Computed values

ordered FeAs1.5P0.5 (No. 6) by r²SCAN => effective mass of conduction electrons along a direction inclined 3° to the reciprocal lattice vector a* 1.0 m0, electron effective mass along [010] 1.1 m0, electron effective mass at 3° from the c axis 2.9 m0
PbSe (lead monoselenide) (No. 8) by r2SCAN+rVV10 shifted to the HSE06 gap => theoretical offset of the absorption onset above the band gap 0.13 eV, direct absorption edge (α = 10 μm⁻¹) 2.12 eV, direct absorption coefficient at 589 nm 9.1 per μm, η_max of an ideal 0.5 μm thick solar cell (direct transitions only) 28.3 %
W2Fe3Ga2 (R3m) by r²SCAN => hull distance 241 meV per atom, atomisation energy per atom 4.93 eV atom⁻¹, calculated density 12.08 g cm⁻³, ΔE_f with SOC 0.164 eV atom⁻¹
K3PuSb2Se6 (No. 12) by r2SCAN+rVV10 => average atomic basin volume of potassium from Bader analysis 21.5 Å3, average atomic basin volume of plutonium from Bader analysis 22.0 Å3, average atomic basin volume of antimony from Bader analysis 22.5 Å3, average atomic basin volume of selenium from Bader analysis 36.7 Å3
KCaVBr6 (No. 15) by r2SCAN+U+rVV10 => ΔE_f -1.65 eV atom⁻¹
ordered Sr0.5Ca0.5Ga2O4 (No. 44) by r²SCAN => energy separation ΔE to the next valence band 0.14 eV
C6H16N2O6P2Pb (No. 15) by r2SCAN+SOC => spin-orbit-induced spin splitting in the valence band 0.00 meV, VB spin-splitting coefficient α 0.00 eV Å, SOC-induced conduction-band spin splitting 0.00 meV, spin-splitting strength α in the conduction band 0.00 eV Å
MgTiPd6 (No. 123) by r²SCAN => DOS at the Fermi level 0.77 per eV per atom